- amorphous InGaZnO4 of low density (4.75 g/cm³), Ga atom (bonded to 4 O; 3.20 Å from the defect) at an O vacancy holding two H (charge 0; as two H on metals; the missing O was bonded to 2 In, 1 Ga and 1 Zn; nearest metals Zn at 2.0 Å, Ga at 2.4 Å, In at 2.5 Å, In at 2.5 Å and Ga at 3.3 Å): HSE06 on r2SCAN geometries (remark: such values missed their lab check; a learned potential made the glass) ⁷¹Ga quadrupolar coupling constant C_Q -19.7 MHz